{"compound": "zircon-type HfSiO₄", "system": "substitutional Co on the Hf site (Co_Hf), charge +1, spin 3, about C1 symmetry, nucleus: O with 1 Si at 1.72 Å and 1 Hf at 2.41 Å, 2.34 Å from the atom with the most spin", "method": "r2SCAN on HSE06 geometries", "remark": "a lower, rearranged state exists; the ground state is unsure; in a test radical the isotropic part was over 25% off the all-electron value", "a_iso(¹⁷O) [MHz]": -21.2, "uniaxial hyperfine constant b of the oxygen-17 nucleus (A∥ = a + 2b) [MHz]": -16.1}
{"compound": "baddeleyite-type HfO₂", "system": "interstitial H adjacent to substitutional Ta on the Hf site (Hᵢ–Ta_Hf), charge +1, spin 1/2, about C1 symmetry, nucleus: O with 1 Ta at 2.15 Å and 3 Hf at 2.16 to 2.25 Å, 2.15 Å from the atom with the most spin", "method": "PBEsol on HSE06 geometries", "remark": "this charge is never the stable one", "a_iso(¹⁷O) [MHz]": -0.65, "uniaxial hyperfine constant b of the oxygen-17 nucleus (A∥ = a + 2b) [MHz]": -3.24, "eQV_zz/h at the ¹⁷O nucleus [MHz]": 1.02, "local spin population from Voronoi analysis [electrons]": 0.030}
{"compound": "beta-Ga₂O₃", "system": "substitutional Cl on the O site adjacent to substitutional Be on the Ga site (Cl_O–Be_Ga), charge +1, spin 1/2, on the Ga site with 4 O at a mean 1.84 Å and the O site with 3 Ga at a mean 1.91 Å, about C1 symmetry, nucleus: O with 3 Ga at 1.88 to 2.03 Å, 2.31 Å from the atom with the most spin", "method": "hybrid DFT (HSE06)", "a_iso(¹⁷O) [MHz]": -67.4, "uniaxial hyperfine constant b of the oxygen-17 nucleus (A∥ = a + 2b) [MHz]": -53.8, "eQV_zz/h at the ¹⁷O nucleus [MHz]": -1.12, "asymmetry parameter η": 0.62, "local spin population from Voronoi analysis [electrons]": 0.322, "l = 0 projected spin population in the atom's PAW sphere [electrons]": 0.010}
{"compound": "alpha-Al₂O₃", "system": "substitutional Si on the Al site adjacent to substitutional Ca on the Al site (Si_Al–Ca_Al), charge -1, spin 1/2, about C1 symmetry, nucleus: O with 1 Si at 1.72 Å and 3 Al at 1.90 to 2.06 Å, 1.72 Å from the atom with the most spin", "method": "PBEsol on HSE06 geometries", "remark": "this charge is never the stable one", "a_iso(¹⁷O) [MHz]": -84.1, "uniaxial hyperfine constant b of the oxygen-17 nucleus (A∥ = a + 2b) [MHz]": -5.87, "eQV_zz/h at the ¹⁷O nucleus [MHz]": -2.65, "local spin population from Voronoi analysis [electrons]": 0.042}